Simulation summary

* GaPS2Se2 (space group P1, triclinic): PBEsol+D3 me* 0.94 m_e
* ScInTeS5 (space group P1, triclinic): r²SCAN me* 1.13 m_e